DFT results

LaNiAs2 in P4/nmm, no. 129 / r2SCAN meta-GGA / nearest neighbours (Ni–As) 2.36 Å / nearest neighbours (As–As) 2.84 Å / nearest neighbours (La–As) 3.16 Å
VFe3As4 in Pm, no. 6 / r2SCAN meta-GGA / nearest neighbours (Fe–As) 2.36 Å / nearest neighbours (V–As) 2.44 Å
La3IrPd2 in Cmmm, no. 65 / r2SCAN meta-GGA / nearest neighbours (La–Ir) 2.99 Å / nearest neighbours (La–Pd) 3.12 Å
Ca5Ge3F in I4/mcm, no. 140 / r2SCAN meta-GGA / nearest neighbours (Ca–F) 2.32 Å / nearest neighbours (Ge–Ge) 2.54 Å / nearest neighbours (Ca–Ge) 3.08 Å
MgPd3As2 in C2/m, no. 12 / r2SCAN meta-GGA / nearest neighbours (Pd–As) 2.40 Å / nearest neighbours (Mg–Pd) 2.79 Å / nearest neighbours (Mg–As) 2.93 Å
CsCuCo2Cl6 in C2/c, no. 15 / r2SCAN+U+rVV10 / nearest neighbours (Co–Cl) 2.27 Å / nearest neighbours (Cu–Cl) 2.31 Å / nearest neighbours (Cs–Cl) 3.47 Å
HfAu4Zn in C2/m / r2SCAN meta-GGA / nearest neighbours (Au–Zn) 2.71 Å / nearest neighbours (Au–Au) 2.84 Å / nearest neighbours (Hf–Au) 2.86 Å
NaSr2SbO in P4/mmm / r2SCAN+rVV10 / nearest neighbours (Na–O) 2.37 Å / nearest neighbours (Sr–O) 2.53 Å / nearest neighbours (Sr–Sb) 3.47 Å
NiPd12Zn3 in P4/mmm, no. 123 / r2SCAN meta-GGA / nearest neighbours (Ni–Pd) 2.70 Å / nearest neighbours (Pd–Pd) 2.70 Å / nearest neighbours (Pd–Zn) 2.72 Å
KTlBe2Cl6 in C2/c, no. 15 / r2SCAN+rVV10 / nearest neighbours (Be–Cl) 1.92 Å / nearest neighbours (K–Cl) 3.01 Å / nearest neighbours (Tl–Cl) 3.17 Å
KCaPSe4 in P21/m / r2SCAN+rVV10 / nearest neighbours (P–Se) 2.19 Å / nearest neighbours (Ca–Se) 2.97 Å / nearest neighbours (K–Se) 3.35 Å
Ca2ScRh5Ge2 in P4/mbm, no. 127 / r2SCAN meta-GGA / nearest neighbours (Rh–Ge) 2.44 Å / nearest neighbours (Sc–Rh) 2.80 Å / nearest neighbours (Ca–Ge) 2.87 Å